Q: What does DFT (PBEsol) give for Sn₂PbMg₂Se₂Te₃ [Immm] (remark: doubtful: the cell and its end members may not have kept one structure)?
A: The mixing enthalpy with respect to Immm Pb₃Mg₂Se₂Te₃ and Immm Sn₃Mg₂Se₂Te₃ is 1.008 meV/atom.